First-principles data

* BN [F-43m], C on N's site next to a vacancy of N, charge +1, spin 1/2, about Cs symmetry, nucleus: B with 4 N at 1.55 to 1.60 Å, 2.41 Å from the atom with the most spin: DFT-HSE06 (remark: in a test radical the isotropic part was over 25% off the all-electron value) principal ¹¹B hyperfine value (smallest in size) 4.53 MHz, principal ¹¹B hyperfine value (middle in size) 4.75 MHz, principal ¹¹B hyperfine value (largest in size) 7.34 MHz, core-polarization part of the isotropic ¹¹B hyperfine coupling -0.53 MHz